Zn2SiSe4 [I-42m, No. 121]
functional: r2SCAN
calculated VBM–CBM gap: 2.58 eV

Cs3ReN3 [P2_1/c, No. 14]
functional: r2SCAN
total magnetic moment per atom: 0.00 μB per atom

Sb4Te3S3 [Cm, No. 8]
functional: HSE06
calculated direct band gap: 0.36 eV
calculated E_gap with SO coupling: 0.16 eV

tetragonal zircon BVO
functional: r2SCANh
formation energy from the elements: -2.10 eV per atom

3C-silver, (331)-oriented surface
functional: r2SCAN+rVV10
work function: 4.22 eV
observed: Ag (Fm-3m): work function 4.74 eV

YNi2In [Pmma, No. 51], (001)-oriented surface, non-spin-polarized
functional: r2SCAN
work function: 4.00 eV

HfPdGe [Pnma, No. 62], (210)-oriented surface
functional: r2SCAN
meta-GGA (r2SCAN) adsorption energy for *F: -2.068 eV

Cs3HTe2 [P2_1/c, No. 14], (10-2)-oriented surface
functional: r2SCAN+rVV10
γ_surf: 0.23 J/m2